Simulation summary

DD-PBE0 predicts that NaLiAu2Pb2Te4 (P2) has a calculated band gap of 1.22 eV.

DFT-r2SCAN predicts that SrLaPd2Sb2 (P-3m1) (remark: without LO-TO splitting) has a highest zone-center phonon frequency of 191 cm⁻¹.